First-principles data

amorphous Se0.45Te0.4Ge0.15 was studied in r²SCAN+rVV10 (remark: a learned potential made the glass), where its harmonic heat capacity at 100 K equals 0.192 J/g·K, its harmonic heat capacity at 150 K equals 0.221 J/g·K, its harmonic heat capacity at 200 K equals 0.234 J/g·K, its harmonic heat capacity at 250 K equals 0.241 J/g·K, its harmonic heat capacity at 300 K equals 0.246 J/g·K and its harmonic heat capacity at 400 K equals 0.250 J/g·K.